With r²SCAN on HSE06 geometries, we obtain for an As–Mg defect pair (As_{N}–Mg_{Ga}) in wurtzite GaN (#186) (charge 0, spin 1/2, about C3v symmetry, nucleus: Ga with 3 N at 1.92 to 1.94 Å and 1 As at 2.29 Å, 2.29 Å from the atom with the most spin, mean of 3 alike) (remark: the isotropic part lacks core polarization; in a test radical the isotropic part was over 25% off the all-electron value) an isotropic hyperfine parameter a(⁶⁹Ga) of -37.1 MHz and an anisotropic part (A∥ − a_iso)/2 of the ⁶⁹Ga hyperfine interaction of 4.26 MHz.